First-principles data

| Crystal | Symmetry | Case | Functional | Remark | Result |
|---|---|---|---|---|---|
| MoCo₃Si₅ | I4̄m2 | Ir_Co center (next to 8 Si), sublattice concentration 1/12 | DFT-PBEsol | - | density of states within about 0.4 eV of the Fermi energy 0.293 states/eV per atom |
| CuAu5Sn4 | I4 | - | DFT-PBEsol | - | bulk modulus B0 100 GPa |
| ZrMo₂N₃ | P6₃/mcm | neutral V_Mo center, 36-atom host supercell, chemical potentials taken from the elemental phases | MACE-MPA-0 (machine-learned potential) | - | E_form 0.45 eV |
| layered perovskite dipotassium nickel tetrafluoride | - | (001) surface plane, t_film = 13.0 Å | DFT-PBEsol | not the ground state | highest spin magnetic moment among all atomic sites 1.647 μ_B |
| Fe₆Co | - | (112̄0)-oriented slab, approximately 10 Å thick, {321} in cubic notation, with ruthenium replacing the outermost iron | DFT-PBEsol | - | total magnetic moment per atom 2.01 μB/atom |
| Hf₃ZrC₂N₂ | C2/m | - | DFT-HSE06 | - | density of states within about 0.4 eV of the Fermi energy 0.188 states/eV per atom |
| CaCoSb₂ | - | (101)-oriented slab, ~8 Å thick, indexed on the ordered crystal's axes, outermost Sb replaced by P | DFT (LDA) | - | calculated energy gap 0.00 eV |
| ScAlN₂ | P4mm | neutral Al_Sc center (site 1 of 3), 48-atom host supercell, chemical potentials taken from the elemental phases | MACE-MPA-0+D3(BJ) (machine-learned potential) | - | E_form 1.06 eV |
| Ti₃NbFe₂ | P4/mmm | (110) surface plane, t_film = 10.4 Å | DFT-r2SCAN | - | average nearest-neighbour interatomic distance 2.511 Å; extent of the slab's atomic coordinates along the surface normal 8.490 Å; minimum atomic pair distance r_min 2.333 Å |
| zirconium monosulfide | P4/nmm | Li_Zr center, 12.5% Li doping | SCAN+rVV10 | - | density of states within about 0.4 eV of the Fermi energy 0.463 states/eV per atom |
| V₃GaO₈ | P1 | Se_O center (site 6 of 8), sublattice concentration 1/24 | rMS-RPBEl | doubtful: it includes the strain energy of another functional's geometry | substitution energy 4.53 eV |
| Co₄NiAl₃ | R3m | - | PET-OMat-S (machine-learned potential) | - | min. optical phonon freq. at Γ (imag. as negative) 63.11 1/cm |
| MgCr₄S₈ | R3̄m | Fe_Cr center (site 2 of 2), sublattice concentration 1/8 | mBEEF | - | density of states within about 0.4 eV of the Fermi energy 0.390 states/eV per atom; spin polarization ratio near the Fermi energy 62.02 %; net magnetic moment of the simulation cell (spin only) 20.07 μ_B; highest spin magnetic moment among all atomic sites 3.021 μ_B |
| ZrTiAs₂TeSe | Imm2 | - | DFT-r2SCAN | - | Se–neighbour distance averaged over the 4 closest atoms 2.838 Å |
| LaYAgCu | F4̄3m | - | DFT-PBEsol | - | bulk modulus B0 67 GPa |
| LaC₈ | P6/mmm | (101̄1) surface plane, t_film = 9.5 Å | DFT-PBEsol | - | density of states within about 0.2 eV of the Fermi energy 0.245 states/eV per atom |
| NiCu₆ | C2/m | - | DFT-PBEsol | - | unit-cell edge length a 8.320 Å; b lattice parameter 2.510 Å; lattice constant c 7.530 Å; volumetric mass density 9.340 g/cm³; average nearest-neighbour interatomic distance 2.491 Å; lattice angle β of the conventional cell 95.77 degrees |
| Co₂Ag₃Al₃ | Cm | (010) surface plane, t_film = 7.2 Å | HSE03 | - | calculated energy gap 0.00 eV |
| W₂Pt₄Ni₃ | - | (100)-oriented slab, thickness: approx. 8 Å, indexing: ordered cell | HSE03 | - | density of states within about 0.2 eV of the Fermi energy 0.531 states/eV per atom |
| PtGaAl₄ | Fddd | - | HISS | doubtful | density of states within about 0.4 eV of the Fermi energy 0.207 states/eV per atom |
| TaFe | Pm3̄m | (110) surface plane, t_film = 6.4 Å | DFT-r2SCAN | doubtful: it includes the strain energy of another functional's geometry | surface energy 2.78 J m-2 |
| cementite-type Cr₃C | - | (010) surface plane, t_film = 13.2 Å | HSE12s | - | density of states within about 0.2 eV of the Fermi energy 0.550 states/eV per atom |
| Rb₅CuSb₂ | R3̄m | - | DFT-r2SCAN | - | mh* (harmonic average over directions) 1.285 mₑ |
| MAX-phase V₂GaC | - | Si_Ga center, sublattice concentration 1/8 | DFT-PBEsol | - | substitution energy -0.15 eV |
| MgCd2S2Te | P3m1 | (11-20) surface, 10.6 Å film | DFT-HSE06 | - | E_vac − E_VBM 5.78 eV |
| Sc₄Zn₃Al | R3̄m | neutral Sc_Zn center (site 1 of 2), 32-atom host supercell, chemical potentials taken from the elemental phases | PET-MAD-S 1.6 (machine-learned potential) | - | E_form 1.70 eV |
| MgV4O10 | P-1 | - | DFT-r2SCAN | - | highest spin magnetic moment among all atomic sites 0.777 μ_B |
| Mn₂Pt₁₀AsP | I4/mmm | - | DFT-HSE06 | - | calculated energy gap 0.00 eV |
| Pb₅Se₂Te₃ | Fmmm | - | DFT (LDA) | - | calculated width of the largest electronic gap close to EF 0.471 eV; calculated ε(lowest unoccupied) − ε(highest occupied) 0.471 eV |
| CaLaCo₄ | F4̄3m | neutral Ca_Co center, calculated in a cell of 24 atoms | DFT-r2SCAN | - | average outward relaxation of the first-neighbor shell around the defect 0.204 Å; maximum atomic displacement in the host lattice 0.442 Å |
| La₂Ni₂Ga | C2/c | (100) surface plane, t_film = 13.6 Å | DFT-HSE06 | - | density of states within about 0.2 eV of the Fermi energy 0.446 states/eV per atom |
| IrNiSn₄ | P4/mmm | (101) surface plane, t_film = 3.6 Å | r2SCAN+rVV10 | - | E_vac − EF 4.22 eV |